DFT results

Tersoff (force field) run on wurtzite GaN in P63mc, +1.2% uniaxial strain along [11-20] finished: total energy per atom referenced to zero strain = 1.343 meV per atom, uniaxial tensile stress (negative in compression) = 3.164 GPa
CHGNet 0.3.0 (machine-learned potential) run on orthorhombic Cu2In in Cmcm, +1% biaxial strain in the (001) plane finished: total energy per atom referenced to zero strain = 0.641 meV per atom, mean in-plane normal stress in the tension-positive convention = 0.651 GPa